Relaxed structures from a DFT study of Zn on Hf's site near the interface of amorphous HfO2 on amorphous InGa3Zn2O8

They can include metastable forms and reference structures, such as a clean host or a free molecule. Learned potentials proposed many of the starting structures, and made any amorphous part.

A periodic cell (Ga60Hf79In20O320Zn41, charge +2), relaxed in HSE06:
520
Lattice="11 11 0 -11 11 0 0 0 25.96" pbc="T T T"
O -4.698 8.393 0.016
O 6.28 8.418 0.011
Ga 0.852 4.847 0.2
Ga 0.858 15.85 0.203
O 0.621 1.332 0.377
O 0.624 12.331 0.378
Ga -9.184 9.345 0.567
Ga 1.808 9.339 0.559
O 4.29 10.992 0.644
O 4.497 5.77 0.72
O -6.702 10.982 0.666
O 4.513 16.741 0.722
O 0.593 7.984 0.785
O 0.55 19.036 0.814
O -7.543 8.456 0.913
O 3.458 8.476 0.908
O -0.724 16.836 0.947
O -0.734 5.829 0.953
Zn -6.24 12.888 1.011
Zn 4.757 12.895 0.983
In -1.274 2.433 1.095
In -1.276 13.447 1.1
O -3.294 9.967 1.331
O 7.71 9.961 1.322
O 1.829 5.494 1.681
O -3.807 5.867 1.715
Zn -3.721 11.855 1.725
Zn 7.281 11.854 1.712
O 1.836 16.512 1.677
O -3.825 16.863 1.727
Zn -3.902 7.967 1.793
Zn 7.081 7.972 1.788
In 9.781 9.818 1.834
In -1.222 9.832 1.857
O 1.01 10.346 1.927
O -9.977 10.362 1.929
Ga -6.49 9.774 2.101
Ga 4.507 9.78 2.082
Ga -9.607 12.289 2.132
Ga 1.393 12.296 2.124
O -4.768 13.598 2.147
O 6.212 13.622 2.139
Zn 5.719 15.584 2.103
O -7.854 13.017 2.189
O 3.146 13.031 2.166
Zn -5.25 15.556 2.157
Ga 0.516 6.762 2.273
O -1.935 7.797 2.336
Ga 0.509 17.771 2.269
O -1.956 18.788 2.33
O 0.579 3.018 2.387
In 3.472 6.768 2.444
O 0.588 14.038 2.375
O -2.114 3.715 2.542
Ga -2.093 5.596 2.538
O -1.651 11.872 2.473
O 9.337 11.862 2.464
O -2.114 14.725 2.548
Ga -2.107 16.606 2.547
In 3.461 17.775 2.462
Zn 2.624 3.84 2.687
Zn 2.634 14.845 2.695
O -5.771 8.073 2.854
O 5.227 8.086 2.854
O -5.237 11.045 3.007
O 5.777 11.057 2.977
O 1.718 7.855 3.14
O 1.71 18.853 3.154
O 4.231 4.904 3.353
O 3.336 10.19 3.442
O 4.237 15.93 3.367
O -7.673 10.153 3.456
O -0.406 16.79 3.548
O -0.399 5.774 3.55
Zn 7.552 13.864 3.625
Ga -9.508 9.662 3.718
Ga 1.516 9.664 3.713
Zn -6.979 11.992 3.713
Zn 4.058 12.025 3.688
Zn -3.418 13.833 3.651
Ga 0.182 4.056 3.893
Ga 0.18 15.074 3.881
O -0.71 9.659 4
O 1.174 11.761 4.043
O -0.692 20.647 3.968
O -9.824 11.749 4.068
O -2.805 6.061 4.29
O -2.815 17.066 4.296
In -1.938 7.962 4.488
Ga -4.239 10.667 4.483
Ga 6.762 10.655 4.455
In -0.906 11.814 4.506
In 10.1 11.794 4.492
In -1.939 18.962 4.48
O 1.913 4.266 4.557
O 1.914 15.273 4.555
Ga -5.523 7.883 4.694
Ga 5.471 7.868 4.698
O -3.882 8.898 4.662
O 7.11 8.892 4.663
O 3.498 6.903 4.84
O -2.977 12.016 4.91
O 8.047 11.966 4.934
O 3.476 17.908 4.888
O -0.741 2.946 5.03
O -0.737 13.975 5.024
O -4.443 14.609 5.032
Ga 3.471 5.064 5.139
O 6.614 14.58 5.091
Ga 3.47 16.064 5.153
O -7.314 12.868 5.331
O 3.704 12.994 5.252
Ga -3.763 5.2 5.556
O 1.637 9.311 5.561
Ga -3.768 16.189 5.565
O 1.635 20.358 5.583
O 5.912 6.441 5.724
O -5.074 6.455 5.716
O -5.072 11.243 6.01
O 5.901 11.258 5.959
In 1.915 12.28 5.972
Ga 2.781 8.028 6.08
In -9.096 12.153 6.051
Zn -5.938 13.904 6.139
Ga 2.794 19.081 6.101
Zn 5.096 13.898 6.175
O -6.393 8.722 6.294
O 4.59 8.696 6.307
O -1.252 7.891 6.445
O -1.256 18.928 6.43
O -0.149 11.336 6.527
O -0.183 0.318 6.554
Zn 0.026 9.332 6.639
Zn 0.038 20.322 6.694
Ga -0.522 3.358 6.797
O 4.059 4.527 6.808
Ga 7.493 12.097 6.76
Ga -3.501 12.172 6.766
Ga -0.552 14.452 6.791
O 4.104 15.549 6.823
Ga -6.22 10.39 7.107
Ga 4.772 10.379 7.07
O -0.407 5.117 7.231
O -2.983 16.148 7.245
O -0.368 16.218 7.173
O 1.066 2.586 7.336
O -3.011 5.168 7.267
O 3.079 11.053 7.327
O 1.053 13.656 7.282
Zn 5.671 7.245 7.414
Zn -5.315 7.293 7.39
O -7.937 10.949 7.454
O -1.898 13.323 7.497
O -4.678 13.37 7.532
O -1.875 2.315 7.602
Ga -1.799 6.556 7.578
O 2.093 7.378 7.648
O 6.368 13.318 7.575
Ga -1.832 17.588 7.554
O -2.641 10.758 7.706
O 2.102 18.553 7.723
O 8.343 10.765 7.8
Ga -1.056 11.694 8.147
Zn 1.003 5.835 8.194
O 7.426 7.632 8.215
Ga 9.959 11.633 8.223
Zn 0.968 16.992 8.208
O -3.58 7.63 8.251
O 0.516 9.768 8.586
O -5.215 10.271 8.625
O 5.816 10.38 8.568
In -3.279 3.601 8.702
Ga 4.253 4.669 8.72
Ga 4.297 15.727 8.73
O 0.439 20.863 8.688
Ga -3.472 9.432 8.787
Ga 7.458 9.395 8.824
Ga 2.265 10.37 8.826
In -3.272 14.573 8.774
O -6.405 6.724 8.886
O 4.57 6.662 8.894
Zn 1.916 13.667 8.908
Zn 1.796 2.651 9.036
Ga -8.747 10.337 8.988
Zn -5.458 12.57 9.149
O 3.874 13.934 9.124
O -0.743 17.971 9.132
O -0.766 6.83 9.185
Zn 5.568 12.472 9.165
O -7.211 13.891 9.154
Ga 2.877 7.392 9.386
O 2.401 5.438 9.549
O 3.486 9.181 9.513
O -4.97 15.63 9.47
O 6.07 15.695 9.539
Ga 2.898 18.444 9.452
O 2.412 16.558 9.553
O -7.525 9.203 9.829
O -3.642 12.752 9.815
Ga -0.184 8.645 9.893
O 2.068 11.813 9.912
O -1.957 9.266 9.985
O -8.995 11.794 10.028
O -0.893 12.009 9.971
O -1.725 15.163 10.027
Ga -0.283 19.719 9.99
In -4.577 6.689 10.12
O 8.932 9.338 10.121
O 9.949 11.993 10.068
O 7.207 13.078 10.136
In 6.379 6.583 10.16
O -2.126 4.159 10.484
O 1.389 7.777 10.546
O 6.405 8.792 10.471
O -4.436 8.871 10.536
Ga -1.38 16.86 10.533
Ga -5.971 9.947 10.646
O 1.325 18.847 10.6
Ga -1.387 5.839 10.67
Ga 4.854 9.861 10.657
O -6.092 11.749 10.737
O 4.863 11.678 10.739
O 1.369 14.246 10.671
O 1.165 3.155 10.791
Ga 8.33 11.914 11.002
Ga -2.52 12.027 10.967
Zn 0.646 11.35 11.069
In 3.429 13.1 11.121
O -2.787 17.808 11.13
O -2.778 6.846 11.235
Zn -10.463 11.468 11.185
In -7.589 13.063 11.166
Ga 1.879 4.858 11.34
Ga 1.924 15.976 11.332
Ga -2.834 8.738 11.584
Ga 7.93 8.796 11.642
O 3.538 4.074 11.741
O 0.031 5.312 11.683
O 0.095 9.552 11.713
In -0.423 14.105 11.652
Zn 7.344 14.468 11.67
O 3.554 15.117 11.701
O -0.018 16.329 11.676
O -5.792 6.643 11.847
O 0.058 20.623 11.846
O 5.274 6.569 11.918
In -0.614 3.09 12.088
O -2.699 10.651 12.248
O 7.633 10.694 12.185
O -2.18 13.302 12.224
Ga 1.089 8.068 12.435
O 4.388 9.319 12.351
O 8.475 13.042 12.519
Ga 4.843 16.021 12.528
Ga 1.108 19.07 12.474
Ga 4.781 5.021 12.62
O -5.948 9.702 12.574
O 2.075 6.411 12.815
O 0.27 12.174 12.798
O 2.061 17.327 12.791
O 0.178 1.278 12.944
O -7.995 12.043 12.913
O 3.062 12.193 12.915
Zn -3.259 14.603 12.961
O 6.166 14.904 13.07
Zn -5.26 7.887 13.186
Zn 5.655 8.066 13.155
Zn -0.842 10.585 13.161
O -0.464 7.4 13.328
O 7.57 8.244 13.323
O 1.279 3.745 13.426
O -3.37 8.452 13.366
Zn 10.343 10.456 13.448
O 0.989 14.678 13.398
O -5.026 14.855 13.366
O -0.391 18.442 13.446
Zn -4.24 10.347 13.51
Zn 3.366 10.326 13.525
Zn -7.494 10.252 13.575
O -1.341 4.216 13.755
Hf 0.217 5.524 13.841
O -1.717 15.416 13.85
Hf 0.075 16.485 13.83
O 2.237 19.665 13.919
O 1.951 8.758 14.032
Hf 1.82 2.019 14.15
Hf 7.384 11.831 14.063
Hf 1.736 12.985 14.127
O 4.234 16.244 14.309
O 4.168 5.39 14.383
Zn -2.038 18.689 14.509
Zn -1.937 7.645 14.568
O -3.819 12.781 14.628
Hf 3.085 17.867 14.646
Hf 3.049 7.059 14.653
O 8.832 10.702 14.708
O -6.098 7.816 14.922
O 4.837 7.973 14.924
O 5.667 12.887 14.898
O -0.476 10.325 15.036
O 0.27 21.487 15.147
O 6.069 10.501 15.202
Hf 5.402 14.845 15.171
O 1.586 5.785 15.337
O -4.952 10.382 15.303
O 2.802 10.964 15.307
O -5.037 12.991 15.257
O 8.522 13.136 15.31
Hf -5.85 14.959 15.343
O 1.505 16.723 15.285
O -7.968 10.862 15.4
O -2.743 13.132 15.508
O -7.723 13.848 15.494
O 3.004 13.88 15.488
O -3.927 4.931 15.622
O -1.016 5.948 15.574
Hf -2.058 4.138 15.712
O -1.04 17.026 15.678
O 0.718 1.897 15.844
O 0.567 12.72 15.835
O -4.057 16.031 15.808
Hf -2.142 15.378 15.893
O -3.004 7.98 16.119
Hf 1.289 9.495 16.091
Hf 9.951 11.823 16.086
O -3.025 18.969 16.133
Hf -9.437 9.442 16.164
Hf 4.606 11.598 16.242
Hf -1.18 11.873 16.179
Hf -4.89 8.634 16.428
Hf 6.111 8.77 16.358
Hf -6.292 11.464 16.401
O 2.535 7.838 16.532
O 2.63 18.629 16.565
O -0.15 8.088 16.785
O -0.047 19.127 16.813
O -0.078 4.031 16.932
O -0.158 14.991 16.915
Hf 0.547 6.159 17.036
Hf 0.611 17.221 17.056
Hf 1.871 2.962 17.208
Hf 1.789 13.972 17.158
O 5.281 14.954 17.168
O -5.832 15.036 17.337
O 4.587 9.786 17.371
O -6.352 9.702 17.465
O 9.85 10.4 17.541
O -5.577 7.118 17.621
O 5.386 7.221 17.594
O -1.131 10.415 17.553
O -2.588 4.259 17.677
O 5.921 12.136 17.682
O 1.901 10.202 17.795
O -5.007 12.113 17.808
O 3.419 12.788 17.845
O -2.664 15.298 17.811
Hf -1.987 19.503 17.809
O -1.421 1.841 17.86
Hf -4.232 5.484 17.867
Hf -1.999 8.483 17.859
O -8.95 10.126 17.901
O -7.514 12.741 17.886
O -1.513 12.854 17.9
O 2.089 4.842 17.976
O 7.237 9.582 18.026
O 2.063 15.818 17.98
Hf -4.327 16.585 17.956
O -3.751 9.55 18.079
Hf -7.405 8.012 18.448
Hf 3.564 8.086 18.366
O 0.965 12.794 18.649
O 1.054 1.806 18.663
O -2.845 6.788 18.682
O -2.873 17.83 18.715
Hf -0.943 3.636 18.851
O -0.299 5.735 18.875
Hf -5.77 13.756 18.942
Hf 5.2 13.76 18.853
Hf -0.951 14.647 18.9
O -0.309 16.732 18.858
O 1.617 7.533 18.997
O 1.628 18.514 19.018
Hf -0.854 11.465 19.282
Hf 2.618 11.474 19.312
Hf 10.118 11.457 19.25
Hf -4.46 11.003 19.449
Hf 6.497 11.014 19.353
Hf -8.347 11.473 19.38
O 6.083 15.647 19.516
O 3.788 6.413 19.635
O -0.936 8.388 19.595
O -4.9 15.663 19.626
O 3.781 17.359 19.642
O -0.934 19.381 19.58
O 6.912 13.066 19.82
Hf 1.756 5.636 19.904
O -4.063 13.072 19.912
Hf 1.739 16.614 19.927
O -7.551 9.395 20.003
O 3.369 9.435 19.952
O 4.605 11.92 19.982
O 8.419 10.806 20.146
O -6.372 11.921 20.063
O -2.177 4.481 20.211
O -10.219 10.723 20.177
O 0.786 10.725 20.195
O -2.544 10.794 20.19
O 0.703 3.923 20.314
O 0.693 14.917 20.325
O -2.142 15.494 20.286
Hf -1.583 6.439 20.449
O 4.115 14.419 20.449
O -1.14 2.087 20.457
O -1.127 13.082 20.481
O -6.896 14.42 20.485
Hf -1.598 17.469 20.454
Hf 0.866 8.725 20.553
Hf 0.839 19.729 20.561
O 6.17 9.797 20.996
O -4.793 9.792 21.076
O 2.33 12.589 21.12
Hf 4.679 5.325 21.236
O -8.675 12.581 21.168
Hf 4.691 16.294 21.218
O 0.368 6.752 21.271
O -2.945 7.664 21.336
Hf -3.45 14.342 21.348
Hf 7.57 14.29 21.294
O 0.361 17.746 21.276
O -2.957 18.684 21.345
Hf 0.537 2.338 21.541
Hf 0.548 13.321 21.557
O 2.619 5.587 21.74
O 2.621 16.583 21.75
Hf 4.357 9.048 21.84
Hf -6.62 9.042 21.878
Hf -2.819 9.591 21.889
Hf 8.129 9.62 21.853
O -4.411 4.9 22.021
O -5.721 7.177 21.991
O 5.267 7.2 21.996
O -0.683 9.445 21.984
Hf 4.162 13.002 22.029
O -0.716 20.448 21.962
O 2.288 8.414 22.068
Hf -6.842 13.012 22.081
O -4.434 15.931 22.093
O 2.28 19.42 22.077
O -1.909 5.653 22.426
O -6.821 10.953 22.541
O 4.174 10.956 22.507
O 6.181 13.146 22.492
O -4.829 13.174 22.547
O -1.92 16.692 22.468
O -2.355 2.838 22.946
O -6.816 14.992 22.942
O 4.203 14.976 22.913
Hf -3.766 6.656 22.953
O -2.354 13.847 22.97
Hf -3.774 17.688 22.98
O 0.435 3.489 23.144
Hf 1.626 6.752 23.088
O 0.44 14.491 23.148
Hf 1.633 17.762 23.092
O 0.421 0.944 23.242
O 0.432 11.946 23.241
O -3.721 8.67 23.543
O 7.23 8.712 23.52
O -2.27 10.733 23.54
O 8.702 10.754 23.509
Hf -0.274 10.15 23.804
Hf -0.308 21.156 23.779
Hf -1.389 4.397 23.91
Hf -1.381 15.401 23.914
O 0.347 8.188 23.977
O -6.716 8.912 24.015
O 4.264 8.924 23.987
O -7.849 12.703 24.049
O 3.145 12.705 24.017
O 0.342 19.201 23.97
O 3.101 6.377 24.397
Hf -3.929 13.214 24.436
Hf 7.074 13.196 24.398
O 3.112 17.373 24.4
O 0.308 5.78 24.511
O -5.199 5.971 24.473
O 5.791 5.992 24.488
O 0.31 16.791 24.514
Hf -7.083 10.845 24.575
Hf 3.914 10.852 24.551
Hf 1.246 2.195 24.675
O -2.47 6.465 24.7
O -4.924 11.297 24.679
O 6.058 11.301 24.653
Hf 1.25 13.201 24.677
O -2.501 17.535 24.736
Hf 4.125 4.508 24.833
Hf 4.131 15.495 24.805
O -9.083 10.271 24.961
O 1.896 10.272 24.951
O -2.988 3.889 25.102
O -2.979 14.917 25.117
Hf -3.481 9.976 25.178
Hf 7.507 9.985 25.169
Hf -0.799 7.347 25.41
Hf -6.349 7.461 25.377
Hf 4.634 7.48 25.362
O -5.604 14.012 25.422
O 5.398 14.001 25.39
Hf -0.8 18.356 25.407
O -0.344 3.495 25.539
O 2.314 3.829 25.482
O -1.361 9.396 25.549
O -0.335 14.498 25.542
O 2.321 14.832 25.474
O -1.378 20.411 25.52
Zn -3.793 5.47 25.82
Zn -3.807 16.488 25.83
O -2.804 12.269 25.888
O 8.179 12.254 25.872
